First-principles data

At the r²SCAN level, K3O6PrSb2 (P-3m1) shows an in-plane (ab) electron effective mass of 0.74 m₀ and a me*[001] of 1.2 m₀. According to r²SCAN+rVV10, GaPCl (R-3m) has an in-plane (ab) electron effective mass of 0.16 m₀. According to r²SCAN+rVV10, N2Sr6Te3 (I4/mmm) has an in-plane (ab) electron effective mass of 0.66 m₀ and a me*[001] of 3.1 m₀. At the r²SCAN+rVV10 level, PbAs2Se4 (R-3m) shows an in-plane (ab) electron effective mass of 0.12 m₀ and a me*[001] of 0.91 m₀. At the r²SCAN+U level, BiFeO5Zn (P2_1/c) shows an effective mass of electrons along the crystallographic b axis of 0.28 m₀, an effective mass mn* for electrons 18° away from [101] of 0.43 m₀ and an effective mass mn* for electrons 10° away from [10−1] of 0.53 m₀. According to r²SCAN, rhombohedral Ca3SiO5 (R3m) has an in-plane (ab) electron effective mass of 0.50 m₀ and a me*[001] of 0.50 m₀. At the r²SCAN+U level, FeO7RbSe2 (R-3m) shows an in-plane (ab) electron effective mass of 3.6 m₀. At the r²SCAN+rVV10 level, AlCuGa4Te8 (P-42m) shows an in-plane (ab) electron effective mass of 0.40 m₀ and a me*[001] of 0.26 m₀. According to r²SCAN, CdF6GaLi (P-31c) has an in-plane (ab) electron effective mass of 0.55 m₀ and a me*[001] of 0.52 m₀. At the r²SCAN level, B2K3O6Sc (P-3m1) shows an in-plane (ab) electron effective mass of 0.84 m₀ and a me*[001] of 0.48 m₀. According to r²SCAN, HoK3Nd2O6 (C2/m) has an effective mass mn* for electrons 6° away from [101] of 0.68 m₀, an effective mass of electrons along the crystallographic b axis of 0.72 m₀ and an effective mass mn* for electrons 9° away from [10−1] of 0.76 m₀. At the r²SCAN+U level, Rb2Mn3O4 (C2/c) shows an effective mass mn* for electrons 16° away from [10−1] of 0.40 m₀, an effective mass of electrons along the crystallographic b axis of 0.42 m₀ and an effective mass mn* for electrons 33° away from [101] of 0.43 m₀. At the r²SCAN level, Cm2SCl4 (C2/c) shows an effective mass of electrons along the crystallographic b axis of 44 m₀. According to r²SCAN, ordered BeSnAs1.5P0.5 (C2) has an effective electron mass at 2° to the c direction of 0.24 m₀, an effective mass of electrons along the crystallographic b axis of 0.25 m₀ and an electron effective mass m* along a direction tilted 2° from the reciprocal axis a* of 1.5 m₀. According to r²SCAN+rVV10, beta-glycine (C2H5O2N) (P2_1) has a conduction-band effective mass at 3° from the normal to the (001) plane of 2.1 m₀, an effective mass of electrons along the crystallographic b axis of 5.2 m₀ and a conduction-band effective mass at 3° from the a axis of 7.7 m₀. At the r²SCAN level, Ca2O7Te2 (Cm) shows an effective mass mn* for electrons 9° away from [101] of 1.2 m₀, an effective mass of electrons along the crystallographic b axis of 1.5 m₀ and an effective electron mass at 26° to the c direction of 1.6 m₀. At the r²SCAN+rVV10 level, ZrS2 (P63/mmc) shows an in-plane (ab) electron effective mass of 0.52 m₀ and a me*[001] of 0.82 m₀. According to r²SCAN+rVV10, C13H21NO4S (C2) has an effective mass of electrons along the crystallographic b axis of 1.4 m₀, a conduction-band effective mass at 9° from the normal to the (001) plane of 1.9 m₀ and a conduction-band effective mass at 9° from the a axis of 2.5 m₀. At the r²SCAN level, Li2PaS6Y2 (C2/m) shows an effective electron mass at 8° to the c direction of 0.72 m₀, an effective mass of electrons along the crystallographic b axis of 0.89 m₀ and an electron effective mass m* along a direction tilted 8° from the reciprocal axis a* of 0.99 m₀. According to r²SCAN+rVV10, Li2PuRb2Te4 (C2/m) has a conduction-band effective mass at 5° from the a axis of 2.9 m₀, an effective mass of electrons along the crystallographic b axis of 10 m₀ and a conduction-band effective mass at 5° from the normal to the (001) plane of 20 m₀. According to r²SCAN, Ba2RhNpS6 (C2/m) has an electron effective mass m* along a direction tilted 2° from the reciprocal axis a* of 1.5 m₀, an effective mass of electrons along the crystallographic b axis of 3.5 m₀ and an effective electron mass at 2° to the c direction of 6.4 m₀. At the r²SCAN+rVV10 level, Cs3ScS3 (C2/m) shows an electron effective mass m* along a direction tilted 2° from the reciprocal axis a* of 0.84 m₀, an effective electron mass at 2° to the c direction of 2.3 m₀ and an effective mass of electrons along the crystallographic b axis of 4.1 m₀. At the r²SCAN+rVV10 level, C13H13BrN2O3 (P-1) shows an effective mass mn* for electrons 6° away from [101] of 3.4 m₀, a conduction-band effective mass along the ac-plane normal of 7.4 m₀ and an effective mass mn* for electrons 6° away from [10−1] of 33 m₀. At the r²SCAN+U level, Rb2MnCl2F2 (I4/mmm) shows an in-plane (ab) electron effective mass of 0.51 m₀ and a me*[001] of 0.42 m₀.